indium vacancy near the interface between Al2O3 and As-terminated In0.5Ga0.5As(001), 8.4 Å into the In0.5Ga0.5As from interface 2, the lower As-terminated (001) face of In0.5Ga0.5As against Al2O3, at a site bonded to 4 As / TASK (remark: one site in one model; the defect moves or rebonds away from this site; not converged with the cell's size; the same calculation in HSE06 missed its lab check) / transition level above valence band of In0.5Ga0.5As (+1/-2): 0.22 eV